First-principles data

Q: What does PBE give for tetragonal gallium aluminum arsenide (GaAl2As3) [I-4m2]?
A: The mean atomic volume is 23.7 A^3/atom.

Task: estimate the r2SCAN result for cubic cesium rubidium platinum chloride (CsRbPtCl6) [F-43m] (at 8 GPa).
Answer: mean atomic volume 22.6 A^3/atom